Simulation summary

r2SCAN, intrinsic part, bands filled at 300 K run on Sc2Hf2N3 (C2/m) finished: SHC for spin along the spin-current direction (r2SCAN) = 122 ħ/e S/cm, r2SCAN SHC = -251 ħ/e S/cm
r²SCAN run on Ba2Te3 (P-1) finished: K0 = 28 GPa
r²SCAN run on monoclinic Cu₂ZnSnTe₂Se₂ (C2), (100) slab finished: surface energy per unit area = 0.31 J m-2
an optimally tuned hybrid (PBE-based, with a spin-orbit correction) run on Mg2Al2Se4S (P3m1) finished: calculated energy difference ΔEg between the smallest direct and fundamental band gaps using the optimally tuned (OT) hybrid = 0.00 eV